Simulation summary

Crystal	System	Theory	Remark	DOS(E_F) of cation plane 7 [per eV per cation]	DOS(E_F) of cation plane 8 [per eV per cation]
shorted capacitor of polar (Pca21) Hf0.5Zr0.5O2 (001) on Ti-ended TiN(111) and under Pd(111)	8 cation planes thick, ordered alloy, rock-salt TiN and fcc Pd strained to fit the film, abrupt single-domain model, polarization counted from cubic fluorite, polarized toward the top interface, planes counted from the interface that the polarization points away from	r2SCAN+rVV10	not checked against measurements; the top electrode is strained by up to 5.4%	0.0097	0.042
capacitor at V = 0 (film: wurtzite Al0.67Sc0.33N (0001), both electrodes: TiN (111) with Ti termination)	8 cation planes thick, ordered alloy with zigzag chains of the rarer cation, rock-salt TiN strained to fit the film, abrupt single-domain model, with Pt in place of the metal of the electrode's first plane at its top interface, polarized away from the top interface, planes counted from the interface that the polarization points away from	r2SCAN+rVV10	not checked against measurements; the electrode is strained by up to 5.6%; an electrode reconstructed	0.011	0.043